Crystal & Symmetry & Method & Cell volume per atom [Å³/atom] \\
\hline
MgNaP & P4/nmm & r2SCAN & 21 \\